Calculated properties

[HSE12] ScAl2Si2 (space group P-3m1), (0001) surface, 18.5 Å film (remark: doubtful: it includes the strain energy of another functional's geometry): surface energy per unit area = 1.04 J/m²
[DFT (PBEsol)] PPd4Si (space group No. 141), (110) face, 6.0 Å thick film (remark: doubtful): DOS within ~0.2 eV of EF = 0.483 states/eV per atom
[TM] A15 AuTa3 (space group No. 223), vanadium atom occupying an Au lattice site, 25% V doping: DOS within ~0.4 eV of EF = 0.791 states/eV per atom
[HSE06 hybrid DFT] AgBr6Na2Sb (space group No. 146), neutral missing Ag atom (v_Ag), 40-atom cell, μi = μi(pure element) (remark: doubtful: it includes the strain energy of another functional's geometry): defect formation energy = 1.38 eV
[r²SCAN+rVV10] Co2ZnAl3 (space group P4/mmm): DOS within ~0.2 eV of EF = 0.233 states/eV per atom, spin polarization ratio near the Fermi energy = 46.00 %, largest on-site spin moment = 0.785 Bohr magnetons
[r2SCAN meta-GGA] famatinite Cu3SbS4 (space group I-42m), Re substituting for Cu (site 1 of 2), 1 in 12 (remark: doubtful): substitution energy = 1.62 eV
[r²SCAN+D3(BJ)] gallium monosulfide (GaS) (space group No. 166), Hg atom occupying a Ga lattice site (Hg_Ga), substitution level 1/14: substitution energy = 1.89 eV
[WC] Cs2TeI4 (space group I4/mmm), (101) surface, 6.4 Å film: E_vac − E_CBM = 3.26 eV
[r2SCAN meta-GGA] Ge2SiSr5 (space group No. 140), Pb atom occupying a Si lattice site (Pb_Si), substitution level 1/4: substitution energy = -1.06 eV
[HSEsol] AuCuSn3 (space group No. 2), (100) face, 7.7 Å thick film (remark: doubtful): DOS within ~0.2 eV of EF = 0.295 states/eV per atom
[r²SCAN+rVV10+SOC] ordered Ga0.5Al0.5As (space group No. 164), (11-20) face, 5.6 Å thick film (remark: doubtful: the cell's symmetry or starting geometry may have kept it from a lower structure): DOS within ~0.2 eV of EF = 0.451 states/eV per atom
[N12] Cr3V (space group No. 123), Mn atom occupying a vanadium lattice site (Mn_V), substitution level 1/8: DOS within ~0.4 eV of EF = 0.716 states/eV per atom
[r²SCAN+SOC] Cu2GeP2SiZr2 (space group No. 115): DOS within ~0.4 eV of EF = 0.148 states/eV per atom
[r2SCAN meta-GGA] RuCoPbO6 (space group P312), (11-20) surface, 10.1 Å film (remark: doubtful): nearest-neighbor distance averaged over all atoms = 1.856 Å, extent of the slab's atomic coordinates along the surface normal = 10.85 Å, minimum atomic pair distance r_min = 1.657 Å
[HSE06 hybrid DFT] Co4HfZn8 (space group No. 12), neutral H interstitial defect (H_i), 26-atom host supercell (remark: doubtful: the cells may be in different spin or electronic states, so their differences needn't come from the stated change): DOS within ~0.4 eV of EF = 0.243 states/eV per atom, spin polarization ratio near the Fermi energy = 16.83 %, net spin magnetic moment per cell = 15.05 Bohr magnetons, largest on-site spin moment = 1.870 Bohr magnetons
[r²SCAN+SOC] AgInMg14 (space group No. 123), neutral missing Mg atom (v_Mg) (site 4 of 5), 32-atom cell, μi = μi(pure element) (remark: doubtful: it includes the strain energy of another functional's geometry): defect formation energy = 1.04 eV
[TASK] Sr2SnO2S2 (space group C2/m), (010) surface, 9.5 Å film: ionisation energy = 3.54 eV
[DFT (PBEsol)] Mn2CoAl3 (space group P4/mmm), Sn substituting for Al (12-fold site), 1 in 12: DOS within ~0.4 eV of EF = 0.513 states/eV per atom, spin polarization ratio near the Fermi energy = -28.84 %, net spin magnetic moment per cell = 17.86 Bohr magnetons, largest on-site spin moment = 2.281 Bohr magnetons
[DFT (PBEsol)] BaCaOSb2Sr2 (space group No. 107), (100) face, 12.3 Å thick film: workfunction = 2.87 eV
[HSE06 hybrid DFT] gallium(III) antimonide (GaSb), (100)-oriented film, approximately 14 Å thick, with As on the outermost Sb sites: DOS within ~0.2 eV of EF = 0.312 states/eV per atom
[r2SCAN meta-GGA] molybdenum hemicarbide (Mo2C) (space group No. 162), Pb atom occupying a Mo lattice site (Pb_Mo), substitution level 1/18: a-axis length = 5.257 Å, c-axis lattice parameter = 4.806 Å, ⟨d⟩ from the doped site to its 3 NNs = 2.423 Å, per-atom volume change ΔV/V0 = 2.679 %
[DFT-LDA] P2Rh2Sr (space group No. 154), neutral Rh self-interstitial (Rh_i), 30-atom cell, μi = μi(pure element) (remark: doubtful: it includes the strain energy of another functional's geometry): defect formation energy = 1.00 eV
[DFT (PBEsol)] Pt2RuSc3 (space group No. 123), (110) face, 7.0 Å thick film: surface energy per unit area = 1.74 J/m²
[r2SCAN meta-GGA] HgS8Sn2Tl4Zn (space group No. 3): enthalpy of formation = -0.50 eV atom⁻¹
[optB88-vdW] Cd5S4Se3Zn2 (space group No. 160), neutral missing Cd atom (v_Cd) (site 5 of 5), 42-atom host supercell (remark: doubtful): net spin magnetic moment per cell = 0.015 Bohr magnetons
[HSE06 hybrid DFT] In3Ga2As4Sb (space group Cm), (010) surface, 8.5 Å film: surface energy per unit area = 0.52 J/m²
[DFT (PBEsol)] B3AlNAs3 (space group Amm2): V/N = 13.2 Å³/atom
[PET-OMAD-S (machine-learned potential)] CIn2La6O (space group No. 225), Si atom occupying a C lattice site (Si_C), substitution level 1/4: substitution energy = 0.84 eV
[DFT-LDA] GeNi4Zn3 (space group No. 139), (100) face, 9.6 Å thick film: calculated energy band gap = 0.00 eV
[DFT-LDA] CuP2O4H4 (space group P21/c), neutral O vacancy (site 2 of 2), 44-atom cell, from the pure elements (remark: doubtful: it includes the strain energy of another functional's geometry): defect formation energy = 3.44 eV
[r2SCAN meta-GGA] AgO4Ru (space group No. 2): V/N = 12.4 Å³/atom
[rVV10] S8Se2TaW4 (space group No. 1), P atom occupying a Se lattice site (P_Se) (site 2 of 2), substitution level 1/4 (remark: doubtful: the average over energy may be far from the value at the Fermi level itself, and can even change the other way): DOS within ~0.4 eV of EF = 0.320 states/eV per atom